DFT results

DFT-r2SCAN predicts that a (11-20) film of CuO2Br (about 9 Å thick (on the ordered crystal's own axes), with Co for the outermost Cu) (remark: doubtful) has a work function of 5.96 eV.

vdW-DF2 predicts that a (110) slab of TiTe4 (t ≈ 14 Å, outermost Te atoms replaced with S) has a work function of 5.08 eV.

HISS gives the (100) surface of Rh2Pd13 (P-1) (9.0 Å film) a work function of 4.76 eV.

DFT-PBEsol gives a (11-20) slab of InCe2 (t ≈ 8 Å, outermost Ce atoms replaced with Y) a work function of 3.54 eV.

r2SCAN+rVV10 gives the (001) surface of NiAuSn3 (P21/c) (8.4 Å film) a work function of 4.39 eV.

vdW-DF3-opt1 predicts that an atomically thin sheet of TcAg2I6 (R-3) (thickness of 2 layers) has a work function of 5.58 eV.

DFT-r2SCAN gives the (100) surface of BaCaSb (P4/nmm) (9.9 Å film) a work function of 2.72 eV.

DFT-HSE06 gives a (11-20)-oriented AuMn2C surface (R-3m) (thickness t = 8.6 Å) (remark: doubtful) a work function of 4.17 eV.

rev-vdW-DF2 predicts that the (101) surface of TaNb2Si2 (P4/mbm) (12.3 Å film) has a work function of 4.15 eV.

r2SCAN+SOC gives a (110)-oriented InAg4Sc5 surface (P4/mmm) (thickness t = 7.2 Å) a work function of 3.66 eV.

DFT-HSE06 predicts that a (110) slab of Au4ScCa (t ≈ 10 Å, outermost Au atoms replaced with Ag) has a work function of 3.47 eV.

DFT-HSE06 gives a (10-10) slab of AlHf2B6 (t_film ≈ 9 Å, surface ∥ parent {11-20}_hex, Ti replacing the outermost Hf) a work function of 4.68 eV.

DFT-HSE06 gives a (10-10) film of CrPdP (about 11 Å thick) a work function of 4.41 eV.

DFT (LDA) gives a (100) slab of SnInAu2Ba (t ≈ 9 Å, outermost Au atoms replaced with Pt) a work function of 3.48 eV.

DFT-r2SCAN predicts that a (110)-oriented RhZr3N surface (Cmcm) (thickness t = 9.4 Å) has a work function of 3.28 eV.

r2SCAN+rVV10 gives a (100)-oriented AuAsTe surface (C2/m) (thickness t = 17.7 Å) a work function of 4.78 eV.